Computed values

La9Ru4In5 in I4/mmm, neutral Ru interstitial, 36-atom cell, from the pure elements
functional: DFT-PBEsol
defect formation enthalpy ΔHf: 0.8 eV

Cs₃ClBr₂ in P-3m1, neutral vacancy on the cesium sublattice (next to 3 Br and 3 Cl), 24-atom cell, from the pure elements
functional: DFT-HSE06
remark: doubtful: it includes the strain energy of another functional's geometry
defect formation enthalpy ΔHf: 5.6 eV

RbKLi2Se2 in P4mm, neutral K-on-Rb antisite, 48-atom cell, from the pure elements
functional: AM05
remark: doubtful: it includes the strain energy of another functional's geometry
defect formation enthalpy ΔHf: -0.1 eV

LaRhSn₃ in I4mm, neutral vacancy on the lanthanum sublattice, 25-atom cell, from the pure elements
functional: DFT-r2SCAN
defect formation enthalpy ΔHf: 3.5 eV

Ag5Al in Cmmm, neutral Ag vacancy (site 2 of 3), 36-atom cell, Ag-rich
functional: MACE-MPA-0 (machine-learned potential)
defect formation enthalpy ΔHf: 0.8 eV

In3GaAl4P8 in P3m1, neutral P vacancy (site 8 of 8), 48-atom cell, from the pure elements
functional: DFT-HSE06
remark: doubtful: it includes the strain energy of another functional's geometry
defect formation enthalpy ΔHf: 4.7 eV

AgCu₃Zn₄ in P4/mmm, neutral zinc antisite on the copper site (site 3 of 3), 32-atom cell, from the pure elements
functional: r²SCAN+SOC
remark: doubtful: it includes the strain energy of another functional's geometry
defect formation enthalpy ΔHf: 0.2 eV

CrMnFeGa in F-43m, neutral hydrogen at an interstitial site, 32-atom cell, from the pure elements
functional: PET-OMat-S (machine-learned potential)
defect formation enthalpy ΔHf: 0.6 eV

Cd₈SSe₇ in P3m1, neutral vacancy on the cadmium sublattice (site 8 of 8), 48-atom cell, from the pure elements
functional: MS2
remark: doubtful: it includes the strain energy of another functional's geometry
defect formation enthalpy ΔHf: 4.0 eV

AgNO₃ in R-3c, neutral vacancy on the nitrogen sublattice, 30-atom cell, from the pure elements
functional: MACE-MPA-0 (machine-learned potential)
defect formation enthalpy ΔHf: 2.4 eV

La₃Ag₅Zn₆ in C2/m, neutral vacancy on the lanthanum sublattice (18-fold site), 28-atom cell, from the pure elements
functional: DFT (LDA)
remark: doubtful: it includes the strain energy of another functional's geometry
defect formation enthalpy ΔHf: 3.0 eV

VPt₂Pd₆ in Fmmm, neutral vacancy on the platinum sublattice, 27-atom cell, from the pure elements
functional: DFT-PBEsol
defect formation enthalpy ΔHf: 1.5 eV

Al₃BN₂P₂ in P3m1, neutral oxygen at an interstitial site, 32-atom cell, from the pure elements
functional: DFT-PBEsol
defect formation enthalpy ΔHf: -2.5 eV

KMnF₄ in P2₁/c, neutral potassium self-interstitial, 24-atom cell, from the pure elements
functional: DFT (LDA)
remark: doubtful: it includes the strain energy of another functional's geometry
defect formation enthalpy ΔHf: -1.2 eV

V₃Mo₅N₈ in P2/m, neutral vacancy on the nitrogen sublattice (site 3 of 4), 32-atom cell, from the pure elements
functional: r²SCAN+SOC
remark: doubtful: it includes the strain energy of another functional's geometry
defect formation enthalpy ΔHf: 2.7 eV

LaZrN₂ in R-3m, neutral vacancy on the nitrogen sublattice, 28-atom cell, from the pure elements
functional: DFT-HSE06
remark: doubtful: it includes the strain energy of another functional's geometry
defect formation enthalpy ΔHf: 3.4 eV